Calculated properties

crystal	symmetry	theory	result
SrMg2AuSn	I4mm	DFT-r2SCAN	reflectance at 450 nm 58 %; reflectance at 550 nm 62 %; reflectance at 633 nm 57 %; reflectance at 650 nm 56 %
Ba2Ag2TeSF2	P4mm	r2SCAN shifted to the HSE06 gap	theoretical excess of the optical onset over the energy gap 0.06 eV; direct absorption onset at α = 10 μm⁻¹ 3.31 eV; optical absorption coefficient for vertical transitions at a wavelength of 589 nm 0.00 per μm; maximum theoretical PV efficiency for a 0.5-micrometer-thick absorber (direct absorption only) 15.2 %
cubic AlRhNiSc	F-43m, #216	DFT-r2SCAN	lightness in the CIE L*a*b* color space 68; color coordinate a* 0.00; CIELAB yellow-blue coordinate b* -3; CIE 1976 a,b chroma 3
Tl4InCl5	I4	r2SCAN+rVV10	valence-band separation Ev1 − Ev2 0.50 eV
hexagonal Ir3Ti2Zr3	P63/mcm, #193	DFT-r2SCAN	paramagnetic Curie–Weiss temperature 68 K
CdBeTe2	Pmc21	r2SCAN+rVV10	pressure coefficient of the band gap dE_g/dP -37.2 meV/GPa; theoretical V(dE_g/dV) 1.86 eV; bulk modulus (K) 49.9 GPa
orthorhombic NbZrSb	Pnma, #62	DFT-r2SCAN	ΔHf -0.62 eV per atom
hexagonal Al3Sc3C2O5	P63/mmc, #194	DFT-r2SCAN	electric field gradient (EFG) Vzz at carbon nuclei 0.34 ×10²¹ V/m²; EFG asymmetry (C) 0.00
tetragonal MoTl2OF5	I4mm, #107	r2SCAN+U+rVV10	on-site magnetic moment m_Mo 0.46 μ_B; on-site magnetic moment m_O -0.09 μ_B
C15H15F3O	P21	r2SCAN+rVV10 shifted to the HSE06 gap	long-wavelength refractive index 1.66; high-frequency relative permittivity 2.76; n(589 nm) 1.69; optical anisotropy Δn in the long-wavelength limit 0.186; birefringence at a wavelength of 589 nm 0.207; Abbe number 30
monoclinic CoSc4Sb	C2/c, #15	DFT-r2SCAN	magnetization M 0.05 μ_B/atom
monoclinic PtNiFe	Cm, #8	DFT-r2SCAN	density of states at the Fermi level with spin-orbit coupling 0.69 per eV per atom; atomisation energy per atom including spin-orbit effects 4.98 eV per atom